First-principles data

[rev-vdW-DF2] substitutional Zn at the Ti site 0.8 Å below the Si/Ti-terminated TiSi(210) surface, setting with a > c > b: Δz of Zn from the topmost clean-surface atoms (positive outward) = -0.45 Å, off-center displacement of Zn = 0.40 Å, distance between Zn and the closest Si atom = 2.59 Å, distance between Zn and the closest Ti atom = 3.10 Å, QTAIM charge of Zn = 0.22 e, greatest distance moved by a host atom = 0.11 Å
[rev-vdW-DF2] Si-terminated ZrSi2(021) surface with one Si atom at 0.4 Å depth replaced by Zn, c < a < b setting: Δz of Zn from the topmost clean-surface atoms (positive outward) = -0.58 Å, off-center displacement of Zn = 0.25 Å, distance between Zn and the closest Si atom = 2.51 Å, distance between Zn and the closest Zr atom = 2.82 Å, QTAIM charge of Zn = -0.20 e, greatest distance moved by a host atom = 0.10 Å
[rev-vdW-DF2] Zn in place of one Si atom 5.1 Å below the Si/Ti-terminated Ti5Si3(0001) surface: Δz of Zn from the topmost clean-surface atoms (positive outward) = -5.10 Å, off-center displacement of Zn = 0.03 Å, distance between Zn and the closest Ti atom = 2.59 Å, distance between Zn and the closest Si atom = 2.94 Å, QTAIM charge of Zn = -1.25 e, greatest distance moved by a host atom = 0.07 Å
[rev-vdW-DF2] Zn in place of one Ti atom 2.2 Å below the Ti(0001) surface (remark: magnetic, but relaxed without spin): Δz of Zn from the topmost clean-surface atoms (positive outward) = -2.30 Å, off-center displacement of Zn = 0.13 Å, distance between Zn and the closest Ti atom = 2.73 Å, QTAIM charge of Zn = -1.10 e, greatest distance moved by a host atom = 0.13 Å
[rev-vdW-DF2] Zn in place of one Si atom 0.5 Å below the Si/Ti-terminated C54-TiSi2(131) surface, axes a < b < c: Δz of Zn from the topmost clean-surface atoms (positive outward) = -0.38 Å, off-center displacement of Zn = 0.21 Å, distance between Zn and the closest Si atom = 2.52 Å, distance between Zn and the closest Ti atom = 2.68 Å, QTAIM charge of Zn = -0.10 e, greatest distance moved by a host atom = 0.17 Å